At the hybrid DFT (HSE06) level, a dangling bond of Si3≡Si• type near the Si(001)/Al₂O₃ interface (0.5 Å into the Si from interface 2, the lower (001) face of Si against Al2O3, total charge +1, reaction: Si-H → bare Si + H in a nearby bond) (remark: one path at one site in one model; this method missed its lab check) shows an E_‡ relative to the neutral passivated site and a separate hole at the Si VBM of 2.29 eV and an energy of the final state relative to the neutral passivated site alone and a hole at the valence-band edge of Si of 1.59 eV.